DFT (PBEsol) gives Co2Al3Ni3 in Pm a DOS within ~0.2 eV of E_F of 0.857 states/eV per atom, a spin polarization ratio near the Fermi energy of -30.55 % and a largest single-site spin moment (m_max) of 0.640 Bohr magnetons. DFT-LDA predicts that RbReF6 in Fm-3m (remark: doubtful: the average over energy may be far from the value at the Fermi level itself, and can even change the other way) has a DOS within ~0.2 eV of E_F of 1.030 states/eV per atom. DFT-LDA gives Ta4RhIn in I422 a DOS within ~0.2 eV of E_F of 0.940 states/eV per atom. WC gives WIr2Co in Amm2 a DOS within ~0.2 eV of E_F of 0.691 states/eV per atom, a spin polarization ratio near the Fermi energy of 5.19 % and a largest single-site spin moment (m_max) of 0.608 Bohr magnetons.